r2SCAN meta-GGA run on lead cadmium telluride (PbCdTe2) [R-3m], neutral H_i, 28-atom cell finished: electronic density of states near the Fermi level (within about 0.4 eV) = 0.121 states/eV per atom
DFT-LDA run on niobium titanium carbide (NbTi3C4) [R-3m], neutral v_C (next to 6 Ti), 32-atom cell finished: electronic density of states near the Fermi level (within about 0.4 eV) = 0.278 states/eV per atom
WC run on HfTi2CN2 [P-3m1], Mo_Ti, 1 in 8 finished: electronic density of states near the Fermi level (within about 0.4 eV) = 0.299 states/eV per atom
vdW-DF-cx run on rhombohedral Sb [R-3m] (remark: doubtful) finished: electronic density of states near the Fermi level (within about 0.4 eV) = 0.169 states/eV per atom
r2SCAN+rVV10 run on Na4CaCS [P-6m2] finished: electronic density of states near the Fermi level (within about 0.4 eV) = 0.106 states/eV per atom
AM05 run on LiPdGa2 [Fm-3m], Pb substituting for Ga, 1 in 16 finished: electronic density of states near the Fermi level (within about 0.4 eV) = 0.273 states/eV per atom
revTPSS run on ordered LaPdPtGa1.5Al1.5 [P-3m1] finished: electronic density of states near the Fermi level (within about 0.4 eV) = 0.420 states/eV per atom
DFT (PBE) run on Pb2SnCGe2 [P3m1] finished: electronic density of states near the Fermi level (within about 0.4 eV) = 0.260 states/eV per atom
DFT (PBE) run on hafnium cobalt germanide (Hf3Co2Ge3) [Cmcm] finished: electronic density of states near the Fermi level (within about 0.4 eV) = 0.696 states/eV per atom
rVV10 run on niobium tungsten sulfide (NbWS4) [P-6m2] (remark: doubtful) finished: electronic density of states near the Fermi level (within about 0.4 eV) = 0.375 states/eV per atom
PBEsol+D3 run on Hg2AsI [R3m] finished: electronic density of states near the Fermi level (within about 0.4 eV) = 0.108 states/eV per atom
DFT (PBEsol) run on Pt3Se2Te4 [Cm] finished: electronic density of states near the Fermi level (within about 0.4 eV) = 0.349 states/eV per atom
DFT (PBEsol) run on WVSi4 [P-1] finished: electronic density of states near the Fermi level (within about 0.4 eV) = 0.317 states/eV per atom
DFT (PBEsol) run on MgCu2-type Al2Sr [Fd-3m], neutral Sr_Al, 48-atom cell (remark: doubtful: the average over energy may be far from the value at the Fermi level itself, and can even change the other way) finished: electronic density of states near the Fermi level (within about 0.4 eV) = 0.538 states/eV per atom
DFT (PBEsol) run on ordered TiGe0.75Si1.25 [C2] finished: electronic density of states near the Fermi level (within about 0.4 eV) = 0.363 states/eV per atom
optB88-vdW run on intermetallic LiCu3In2 [P-3m1], Ag_Cu (site 1 of 4), 16.7% Ag finished: electronic density of states near the Fermi level (within about 0.4 eV) = 0.376 states/eV per atom
r2SCAN meta-GGA run on Ti5Nb [P6/mmm], Zr substituting for Ti (14-fold site), 1 in 30 finished: electronic density of states near the Fermi level (within about 0.4 eV) = 1.151 states/eV per atom
r2SCAN meta-GGA run on HfTiSiGe [Pmmm] finished: electronic density of states near the Fermi level (within about 0.4 eV) = 0.497 states/eV per atom
LDA (VWN) run on intermetallic Mo6IrCu [P4/mmm] finished: electronic density of states near the Fermi level (within about 0.4 eV) = 0.849 states/eV per atom
DFT (PBE) run on NbSi3C4 [P3m1], Ga_Si (site 2 of 3), 1 in 12 (remark: doubtful: the average over energy may be far from the value at the Fermi level itself, and can even change the other way) finished: electronic density of states near the Fermi level (within about 0.4 eV) = 0.239 states/eV per atom
RPBE run on molybdenum nitride (MoN) [P6_3/mmc] finished: electronic density of states near the Fermi level (within about 0.4 eV) = 0.418 states/eV per atom
rSCAN run on tantalum tungsten nitride (TaWN2) [Pmm2] finished: electronic density of states near the Fermi level (within about 0.4 eV) = 0.385 states/eV per atom
DFT (PBE) run on ordered Sn0.5Si0.125Ge0.375 [Pm] finished: electronic density of states near the Fermi level (within about 0.4 eV) = 0.042 states/eV per atom
PBE+D4+U run on lanthanum zinc silicide (LaZn3Si2) [P6/mmm] finished: electronic density of states near the Fermi level (within about 0.4 eV) = 0.444 states/eV per atom
DFT (PBEsol) run on gold lead phosphide (Au2PbP2) [Cmcm], neutral v_P, 30-atom cell finished: electronic density of states near the Fermi level (within about 0.4 eV) = 0.309 states/eV per atom
DFT-LDA run on Si4Ge3C [P-43m], P_Ge, 1 in 24 finished: electronic density of states near the Fermi level (within about 0.4 eV) = 0.118 states/eV per atom
DFT (PBEsol) run on PbSiGe2 [Pmm2], Ga_Pb, 1 in 8 finished: electronic density of states near the Fermi level (within about 0.4 eV) = 0.143 states/eV per atom
MS2 run on niobium phosphide (NbP) [P-6m2], Cr_Nb, under +1.5% of biaxial strain in the (0001) plane, 25% Cr finished: electronic density of states near the Fermi level (within about 0.4 eV) = 0.400 states/eV per atom
DFT (PBE) run on Sn2CGe [P3m1], Sb_Ge, 1 in 9 finished: electronic density of states near the Fermi level (within about 0.4 eV) = 0.259 states/eV per atom
SCAN run on fcc ScH2, O_H, 12.5% O finished: electronic density of states near the Fermi level (within about 0.4 eV) = 0.303 states/eV per atom
PBE+D3(BJ) run on ordered HfTe0.5Se1.5 [P-3m1] finished: electronic density of states near the Fermi level (within about 0.4 eV) = 0.159 states/eV per atom
DFT (PBE) run on titanium niobium aluminum carbide (TiNb4AlC2) [P-6m2], Cd_Al, 1 in 4 (remark: doubtful: the cells may differ in a second way, such as a distortion that only some of them made, so their differences needn't come from the stated change) finished: electronic density of states near the Fermi level (within about 0.4 eV) = 0.705 states/eV per atom